First-principles data

Calculations on ScPt2Zn in I4/mmm (-2.25% uniaxial strain along [100]) with r2SCAN meta-GGA yield a volume of 15.6 Å³/atom.

With PET-MAD-S 1.6 (machine-learned potential), we obtain for tetragonal Hf2ZnCd in No. 123 (remark: doubtful: it relaxed to a cell whose proportions differ from the given one's by over 8%) a formation energy of -0.14 eV/atom.

With PET-OMat-S (machine-learned potential), we obtain for trigonal K2PbCl6 in No. 164 a lowest optical phonon at the zone centre (negative if imaginary) of -50.32 cm⁻¹.

With HSE12, we obtain for hexagonal BaAuAs in No. 187 a calculated band gap of 0.00 eV.

With r2SCAN meta-GGA, we obtain for zinc-blende MgSe in No. 216 (under 0.5 GPa) a Poisson's ratio (Hill average) of 0.348, a longitudinal speed of sound in a polycrystal of 4.801 km/s, a transverse speed of sound in a polycrystal of 2.320 km/s and an elastic Debye temperature of 262.3 K.

Calculations on hexagonal Nb4Au3 in No. 191 with MS-PBEl yield a volume of 17.5 Å³/atom.

With DFT (PBEsol), we obtain for T2-MgAl2C2 in P-3m1 an elastic constant C33 of 229.5 GPa, an elastic constant C44 of 89.89 GPa, a Poisson's ratio (Hill average) of 0.221, a longitudinal speed of sound in a polycrystal of 9.441 km/s, a transverse speed of sound in a polycrystal of 5.648 km/s and an elastic Debye temperature of 827.0 K.

With DFT (PBEsol), we obtain for orthorhombic Ga3Al2AsSb4 in No. 44 (remark: without LO-TO splitting) a highest zone-center phonon of 339 cm-1.